First-principles data

isolated Ni adatom at the B-type step (triangular microfacet) on Zr(0001) by GGA-PBEsol (remark: the adatom is metastable, as it's lower once it enters or rearranges the surface) -> distance to the nearest Zr atom at the step's foot 2.41 angstrom, unsigned Hirshfeld atomic spin moment at the foot of the step 0.00 μ_B